DFT results

According to DFT (PBE), a sheet of Nb$_2$Se$_3$S (+2.25% equibiaxial in-plane strain) has a work function φ of 5.7 eV. At the DFT (PBEsol) level, Fe3N4 in Fd-3m shows a N(E) within ~0.4 eV of E$_F$ of 0.697 states/eV per atom, a spin polarization near the Fermi level of -26.09 % and a highest spin magnetic moment among all atomic sites of 1.488 μB.